Calculated properties

intermetallic Al5Cu2Ni3 (C2/m, monoclinic); WC (remark: doubtful: it includes the strain energy of another functional's geometry); energy of mixing from AlCu and AlNi in the C2/m structure: -20.45 meV/atom